Computed values

| crystal | symmetry | system | experiment | method | remark | result |
|---|---|---|---|---|---|---|
| amorphous Ta2O5 surface with an OH density of 4.7 nm⁻² | - | reaction O-H* + Ru(EtCp)2 → O-Ru(EtCp)* + EtCpH (Ru(EtCp)2 = bis(ethylcyclopentadienyl)ruthenium) at a full inhibitor layer of acetylacetone (enol) (bound by Hacac + OH* → C5H7O2* + H2O; 3.1 per nm²), less one molecule per cell,, 1.27 nm² supercell, gas pressure 10 Pa | - | transition-state theory on rev-vdW-DF2//r²SCAN+rVV10 | not checked against measurements; a lower path may exist; one patch of a glass that a learned potential made; the slab has a lower form; with estimated vibrations | activation energy for reaction out of the adsorbed state from the Arrhenius equation at 250 °C 2.41 eV; common logarithm of the forward reaction rate coefficient (per second, from the adsorbed state) at 250 °C -11.2; log10(k_rev/s⁻¹) at 250 °C 2.2; log10 of the reactive sticking probability at 250 °C -21.2 |
| (Sr, Ti) co-doped layered hexagonal GaN with 12.5% Sr and 12.5% Ti on the cation sites, layers held flat | - | cell and ions relaxed to zero stress, single Ga36Sr6Ti6N48 SQS cell | - | r2SCAN | not checked against measurements | lattice parameter a 3.444 Å; unit-cell edge c 4.766 Å |
| adsorbed SiCl3I on Si-terminated CoSi2(111) | - | - | - | r²SCAN+rVV10//rev-vdW-DF2 | the same calculation in rev-vdW-DF2 missed its lab check | ΔE_ads (negative for stable adsorption) -0.50 eV; E_form using HCl, SiH4, HI and H2 gases as references -3.64 eV |
| bare β-Si3N4 (0001) surface | - | O atom (in C2H5O; bonded to C, and to Si of the surface) of reacted EtOH (split into C2H5O (on Si) and H (on N)), at a coverage of 0.67/nm² | - | PBEsol ΔSCF on r²SCAN+rVV10 geometries | not checked against measurements; the surface is metastable, as it has a lower form; other products may be lower | core-level O 1s binding-energy shift (relative to O bonded to H and C in gaseous EtOH) -1.60 eV |
| (Ca, Ge) co-doped layered hexagonal GaN with 8.33% Ca and 8.33% Ge on the cation sites, layers held flat | - | cell and ions relaxed to zero stress, single Ga40Ca4Ge4N48 SQS cell | - | r2SCAN | not checked against measurements | total energy relative to the wurtzite structure 430.9 meV per formula unit |
| amorphous In-Ga-Zn oxide (In:Ga:Zn = 1:3:2) | - | O atom (bonded to 2 Ga and 1 Zn; 2.44 Å from the defect) at interstitial H (charge +1; as a hydroxyl; nearest metals Ga at 2.4 Å, Zn at 2.5 Å, Zn at 2.8 Å, Zn at 2.9 Å and Zn at 2.9 Å) | - | r2SCAN | not checked against measurements; a learned potential made the glass; without the cell's charged background, about 0.2 eV higher per unit of positive charge; with the core hole its sign may differ | initial-state chemical shift of the O 1s binding energy from its mean in the defect-free film 0.28 eV; O 1s binding energy shift without final-state effects, relative to the same atom in the absence of the defect 0.18 eV |
| gaseous W(OMe)4⁻ | - | doublet, anion of: tetramethoxotungsten | - | ωB97X-D3(BJ) | - | shortest distance from the central tungsten atom to a ligand oxygen atom 1.909 Å; longest W–O distance from the central atom to a ligand 2.003 Å; minimum O-W-O angle 88 deg; maximum O-W-O angle 175 deg |
| first transition state in the aqueous cleavage of the Si-Si bond of SiH2(SiH3)-SiH3 (a cluster model of silicon) by OH⁻ | - | 3 further explicit waters, etchant at 1 mol/L, associative path; at this point: Si-O forms | - | B3LYP-D4/C-PCM | - | d(Si–Si) for the bond to the leaving group 2.340 Å; imaginary frequency magnitude 97 1/cm; length of the forming Si–O bond 2.232 Å; angle between the incoming and leaving groups at the reaction center 83 deg |
| initially bare (111)-oriented bixbyite In2O3 after a surface uptake of 13.5 × 10¹⁴ H atoms/cm² | - | surface area of 1.78 nm² per cell | - | rev-vdW-DF2//r²SCAN+rVV10 | a rebuilt layer, which a real surface needn't reach; electrons probably enter the slab's conduction band, so it's sensitive to the cell and method | ΔV_vac relative to the unmodified surface, referenced to the bulk-like potential in the slab interior -0.70 eV |
| Te-I | - | substitutional hydrogen | - | HSE06 | a further charge may be stable; this method missed its lab check | highest stable charge q 1 e; lower end of the stable charge-state range -1 e |
| InGaZnO4 | P2/m | Li on Zn's site next to a vacancy of O, Ga and Zn ordered in rows, charge +1, on the O site with 1 Zn at 1.98 Å and 3 In at 2.15 to 2.17 Å | - | r2SCAN | - | net atomic charge from Bader analysis for one Zn atom 3.3 Å from the center of the defect 1.33 e; net atomic charge from Bader analysis for one Ga atom 3.4 Å from the center of the defect 1.92 e; net atomic charge from Bader analysis for one O atom 3.4 Å from the center of the defect -1.25 e; net atomic charge from Bader analysis for one O atom 3.6 Å from the center of the defect -1.28 e; net atomic charge from Bader analysis for one O atom 3.7 Å from the center of the defect -1.28 e; net atomic charge from Bader analysis for one Ga atom 3.8 Å from the center of the defect 1.93 e |
| Si–O bond cleavage in Si(OH)3-OSi(OH)3 (a cluster model of SiO2) by HF in aqueous solution | - | 3 added explicit waters, c(etchant) = 1 mol/L, associative path instead of the lowest path located | - | r²SCAN-D4/SMD//B3LYP-D4 | this method missed its lab check | effective activation Gibbs energy at 25 °C (maximum rise above the lowest preceding minimum, reactants included) 53.9 kJ/mol |
| clean Ru(0001) surface | - | etch step CH3Cl(g) → CH3 (on 3 Ru) + Cl (on 3 Ru) (CH3Cl breaking its C-Cl bond), surface area of 1.01 nm² per cell | - | r²SCAN+rVV10 | - | ZPE correction to the activation energy from the adsorbed state -0.13 eV; ZPE(TS) − ZPE(separated reactants) -0.10 eV; ZPE correction to the adsorption energy before reaction 0.03 eV; reaction ZPE change, ΔZPE_rxn (product minus separated reactants) -0.10 eV |
| amorphous In-Ga-Zn-O (In:Ga:Zn = 1:3:6) | - | O atom (bonded to 1 In, 1 Ga and 1 Zn; 3.71 Å from the defect) at an O vacancy holding one H (charge -1; as H on metal; the missing O was bonded to 2 In, 1 Ga and 1 Zn; nearest metals In at 2.0 Å, Zn at 2.0 Å, Ga at 2.5 Å, In at 2.6 Å and Zn at 3.1 Å) | - | LAK on r²SCAN geometries | such values missed their lab check; a learned potential made the glass; the structure isn't a minimum in HSE06; metals trap two of the electrons, and in HSE06 such forms are almost never as stable as charge +1; includes a lasting rearrangement of the glass | ¹⁷O NMR quadrupolar coupling parameter C_Q 5.71 MHz |
| non-crystalline In-Ga oxide of metal composition In:Ga = 1:1 | - | Ga atom (neighbours O at 1.83, 1.85, 1.85 and 1.88 Å; nearest metal Ga at 3.08 Å; 5.22 Å from the defect) at an O vacancy (charge +1; the missing O was bonded to 3 In; nearest metals In at 2.0 Å, In at 2.1 Å, In at 2.5 Å, Ga at 3.4 Å and In at 3.4 Å) | - | LAK on r²SCAN geometries | a learned potential made the glass; this form is never the stable one in HSE06 | local s spin magnetization inside the PAW sphere 0.001 electrons; on-site p spin magnetisation within the PAW radius 0.002 electrons; l = 2 spin population in the atom's PAW augmentation sphere 0.001 electrons |
| TaI + I channel of gas-phase TaI2 dissociation | - | - | - | PBE0-D3(BJ)//ωB97X-D3(BJ) | not checked against measurements; includes a large, rough spin-orbit shift; a ground state's spin is unsure | BDE(0 K) 3.93 eV |
| SiO2/4H-SiC (polar faces, model 3) | - | C atom (bonded to 4 Si at 1.83 to 2.06 Å; 1.8 Å from the defect's centre; 1.1 Å into the 4H-SiC from the interface at the Si face (0001) of 4H-SiC) at a Si dangling bond (backed by three C) (charge +1; 1.0 Å into the 4H-SiC from the interface at the Si face (0001) of 4H-SiC) in a stack | - | PBEsol ΔSCF on HSE06 geometries | atoms' shifts narrowly missed their lab check; one small model of the interface | ΔBE(C 1s) vs. the interior average of defect-free 4H-SiC 1.28 eV; C 1s core-level shift in the initial-state approximation, relative to the average for atoms inside the 4H-SiC in the absence of the defect 1.36 eV; C 1s binding energy shift due to final-state effects, relative to the average inside the 4H-SiC with the defect absent -0.08 eV |
| reaction Ti(N(CH3)2)4* + H* → Ti(N(CH3)2)3* + HN(CH3)2* on Al-terminated γ-TiAl(110) | - | - | - | r²SCAN+rVV10//rev-vdW-DF2 | this method puts whole depositions too far uphill; the slab's lower magnetic state isn't used | surface reaction energy ΔE, each adsorbate in its own cell -1.00 eV |
| an O vacancy near the interface of amorphous HfO2 on amorphous In2O3 | - | 1.3 Å into the amorphous In2O3 from interface 1, at a site bonded to 1 Hf + 3 In | - | HISS | one site in one model; shallow levels aren't counted; a nearby site is lower; a lower state of another sort isn't counted; a lower structure may be missing | lowest-formation-energy charge state across the whole amorphous In2O3 band gap 2 e |
| PH3/Co(0001) | - | - | - | detailed balance with unit sticking on optB88-vdW//rev-vdW-DF2 | the same calculation in rev-vdW-DF2 missed its lab check on binding energies; some starts fell apart, so it may be short-lived | log10(k_d/s⁻¹) for desorption at 200 °C 2.4; log10(k_d/s⁻¹) for desorption at 300 °C 4.6; log10(k_d/s⁻¹) for desorption at 400 °C 6.1 |
| a bilayer of MoSSe (Se-Mo-S from the bottom) on WSe2 in AbA BaB stacking | - | sites lettered from the bottom, anions in capitals, strained to a common lattice | - | optB86b-vdW | not checked against measurements; sensitive to the choice of valence shells | interlayer distance between facing atomic planes 3.192 Å |
| diamond-cubic Ge | Fd-3m | O on Ge's site | Ge (Fd-3m): defect level above the valence band = 0.3 eV (for O, acceptor (0/-), substitutional) | r²SCAN with HSE06 band edges | an unsure finite-size correction; spin-orbit coupling matters here, and is left out; a less sure level; this method missed its lab check | ε(0/-) − E_v 0.26 eV; E_c − ε(0/-) 0.50 eV |
| SiO2-on-Si(001) system compressed by 1.5% along both in-plane axes | - | Si atom (bonded to 1 H at 1.49 Å and 3 Si at 2.31 to 2.35 Å; 0.9 Å into the Si from the interface) in a stack | - | HSE06 ΔSCF | atoms' shifts narrowly missed their lab check; one small model of the interface; the frozen core made Si's shifts 12% too large in test molecules | silicon 2p binding energy minus its average over the interior of the Si layer 0.04 eV |
| non-crystalline In-Zn oxide of metal composition In:Zn = 1:1 | - | O atom (bonded to 3 In; 3.77 Å from the defect) at an O vacancy (charge +2; the missing O was bonded to 4 In; nearest metals In at 2.3 Å, In at 2.3 Å, In at 2.3 Å, In at 2.5 Å and In at 3.3 Å) | - | LAK on r²SCAN geometries | such values missed their lab check; a learned potential made the glass; the structure isn't a minimum in HSE06; includes a lasting rearrangement of the glass | ¹⁷O NMR quadrupolar coupling parameter C_Q 4.60 MHz |
| HF adsorbed on fluorinated monoclinic HfO2(001) with 7.6 bridging F per nm² | - | coverage 0.95 per nm², reacted: split into F (on Hf) and H (on O), 1 F-H bond opened | - | r²SCAN+rVV10 | one of several forms of this termination; the surface is metastable, as it has a lower form | net atomic (Bader) charge on the original adsorbate atoms -0.08 e; adsorbate-induced shift of the vacuum level 0.04 eV |
| an isolated pair of neutral Al and Fe atoms | - | lowest electronic state found | - | scalar-relativistic r²SCAN | - | E(HOMO) at a distance of 0.15 Å -3.26 eV; E(HOMO) at a distance of 0.2 Å -3.34 eV; E(HOMO) at a distance of 0.25 Å -3.00 eV; E(HOMO) at a distance of 0.3 Å -5.97 eV; E(HOMO) at a distance of 0.35 Å -5.71 eV; E(HOMO) at a distance of 0.4 Å -5.43 eV |
| the aqueous cleavage of the Ge-Ge bond of Ge(GeH3)3-GeH3 (a cluster model of germanium) by HF2⁻ | - | 3 further explicit waters, etchant at 1 mol/L, direct path with no adduct | - | LC-ωPBE-D3(BJ)/SMD//B3LYP-D4 | this method missed its lab check; no saddle was found, so a constrained structure stands in for it | Gibbs free energy of the first transition state (Ge-F bond formation and Ge-Ge bond cleavage) relative to the separated reactants at 25 °C 190.0 kJ/mol |
| InAs | - | aluminum-for-indium substitution | - | DD-RSH-CAM | this method missed its lab check | sole stable charge state 0.00 e |
| TiN | Fm-3m | B step (close-packed, with a triangular microfacet) on the N-ended (111) surface, unreconstructed, one layer high, from the vicinal (553) surface with terraces 11.2 Å wide, lowest-energy edge termination in PBEsol at midway chemical potentials, whose least coordinated atom is N with 3 neighbours, with 0.67 fewer N atoms per period than the crystal and its terraces would have | - | RPBE on rescaled PBEsol geometries | such dipoles came out smaller than the few measured ones | dipole moment per step-edge period μ_step (positive for a work function decrease) 1.583 D |
| clean MgO(100) surface | - | C atom (bonded to H, N and 2 C; one of 2 alike) of intact adsorbed SiH3(NiPr2), at a coverage of 0.71/nm² | - | r²SCAN ΔSCF on r²SCAN+rVV10 geometries | its lab check passed, but had no case like this | C 1s core-level binding energy (CLBE, from the surface's pre-adsorption vacuum level, aligned to one measured peak) 289.81 eV |
| atomic Br adsorbed on Si-terminated tetragonal MoSi2(112) precovered with 7.3 Si per nm² | - | 1.24 nm² cell | - | RPBE//rev-vdW-DF2 | the same calculation in rev-vdW-DF2 missed its lab check on clean surfaces; the surface itself rearranges; the layer rearranges into a lower form than its reference; the search may have missed a lower arrangement of the layer | ΔE_ads (negative for stable adsorption) -2.66 eV; ΔE_ads relative to the clean surface (positive = weaker adsorption) 0.24 eV |
| H⁻ formation from gas-phase Mo(O)H2⁻ by neutral loss of Mo(O)H | - | - | - | ωB97M-V//ωB97X-D3(BJ) | not checked against measurements; a ground state's spin is unsure | energy change on dissociation at 0 K 3.63 eV |